Calculated properties

* intermediate species in the vapor-phase ligand exchange of Nb(CH3)3F2 with Al(CH3)3 producing Nb(CH3)4F and Al(CH3)2F, spin multiplicity 1, containing both the breaking and the forming bonds: ωB97X-D3(BJ) Al-F distance (bond that the reaction forms) 1.82 Å, Al-F Mayer bond order (bond that the reaction forms) 0.53
* H-capped 4H-SiC(000-1) with 6.1 H per nm² swapped for F (one H on every top C before exchange), 0.98 nm² surface cell: r²SCAN+rVV10 (remark: a rebuilt layer, which a real surface needn't reach; from a provisional projection; on the hexagonally stacked one of this polytype's two terraces) mean ICOHP of the intact back bonds to C before the modification (surface Si bonded to 1 F of the added atoms) -7.27 eV, mean ICOHP of the intact back bonds to C after the modification (surface Si bonded to 1 F of the added atoms) -7.19 eV
* In_6 adsorbed on TMS-functionalized α-cristobalite SiO2(101) (2.4 O-TMS and 2.4 OH groups per nm²), most favorable adsorption geometry found, cluster unreacted with the surface: HSE06+D3(BJ)//r²SCAN+rVV10 (remark: the same calculation in r2SCAN+rVV10 missed its lab check; may include a change of the surface itself; includes a change of depth between the clusters) energy to split into adsorbed clusters of 4 and 2 atoms 1.94 eV
* monolayer MoS2 with Cl substituting for S at 2.9 per nm², recoil ejection of Mo from the surface, Mo launched straight out along the surface normal, 4×Mo-S + 2×Mo-Cl bonds, 1.90 Å under the highest atom, A = 1.40 nm², T = 0 K: HSE06 on r²SCAN geometries (remark: not checked against measurements) frozen-atom removal energy (to take neutral Mo far away with every atom frozen) 8.93 eV
* Al3Sc (space group Pm-3m), Sb migration by the vacancy mechanism, on Al's site, paired with a vacancy of Al: PBEsol on r²SCAN geometries (remark: not checked against measurements) solute-vacancy binding energy (positive if they attract) 0.47 eV
* SiI2* on Si-terminated Mo3Si(110) precovered with 11.8 Si*/nm², surface cell area 1.35 nm²: rev-vdW-DF2 (remark: this method missed its lab check on clean surfaces; the surface itself rearranges; an adsorbed state may be short-lived) adsorption energy (negative if bound) -2.32 eV, change in adsorption energy from the clean surface (positive if weaker) 0.64 eV
* amorphous Ga2O3, O atom (bonded to 3 Ga; 3.24 Å from the defect) at an O vacancy holding two H (charge +2; as one H on metal and a hydroxyl; the missing O was bonded to 3 Ga; nearest metals Ga at 1.8 Å, Ga at 1.8 Å, Ga at 2.3 Å, Ga at 2.9 Å and Ga at 3.3 Å): HSE06 on r²SCAN geometries (remark: such values missed their lab check; a learned potential made the glass) quadrupole coupling C_Q of ¹⁷O 7.46 MHz
* hydroxylated m-HfO2(-111) (2.3 terminal OH and 2.3 μ-OH per nm²), gain peak (mostly the bend of CH bonded to two C and Hf; the 2nd highest in wavenumber of 4 such) in the infrared difference spectrum (after less before, reacting groups only, field normal to the surface, 20 cm-1 line width) of the step O-H* + HfCp2Cl2 → O-Hf(C5H5)2Cl* + HCl, cell area 1.3 nm²: r²SCAN+rVV10 (remark: such values missed their lab check in r2SCAN+rVV10; other bonds also changed, which the equation doesn't show; the product may have lower forms) harmonic wavenumber 1102 cm-1